Computed values

r²SCAN+rVV10 gives Pca2₁ ZrO2 with 6.25% Er on cation sites, compensated by vacancies on 1.56% of O sites ((001) film, +2% biaxial strain, one Zr30Er2O63 SQS) an ECN of Er of 6.3, a mean bond distance of Er to its bonded neighbours of 2.268 Å, an ECN of Zr of 6.5, a mean bond distance of Zr to its bonded neighbours of 2.154 Å, an ECN of O of 3.3 and a mean bond distance of O to its bonded neighbours of 2.158 Å.